| crystal | symmetry | system | method | theoretical band gap [eV] | measured |
|---|---|---|---|---|---|
| Fe$_{14}$AlSn | No. 65 | under biaxial strain of +2% in the (010) plane, other dimensions fixed | r2SCAN | 0.00 | - |
| Ba$_{6}$TiO$_{8}$ | No. 225 | - | evGW@r2SCAN | 3.41 | - |
| RhSn$_{2}$ | No. 225 | - | HSE12s | 0.00 | RhSn2 (C16, I4/mcm): band gap = 0 eV (a metal, no gap) |
| Lu$_{4}$InGaN$_{2}$ | No. 187 | - | r2SCAN | 0.00 | - |
| Rb2FeO4 | Cmcm | spins ferromagnetic | MS2 | 1.61 | - |
| B11 TiAu | - | - | SCAN | 0.00 | - |
| AuCu$_{2}$GaS$_{4}$ | No. 40 | - | HSE06 | 0.00 | - |
| CuGePS | No. 160 | [0001], [1-100] shear strain component = +4.5% | r2SCAN | 0.00 | - |
| stannite copper cadmium tin sulphide | No. 121 | ε_[110] = +1%, uniaxial | SCAN0 | 1.99 | unstrained Cu2CdSnS4 (tetragonal, I-42m): band gap = 1.39 eV |
| Cd5Hg2STe6 | Cm | +2.4% biaxial strain in the (001) plane, other dimensions held | GW (G0W0@r2SCAN) | 0.81 | - |
| NaCu$_{2}$LaP$_{2}$ | No. 164 | - | BLYP | 0.00 | - |
| CsMg$_{2}$Cu$_{2}$As$_{3}$ | No. 47 | under 0.5 GPa pressure | PBEsol | 0.00 | - |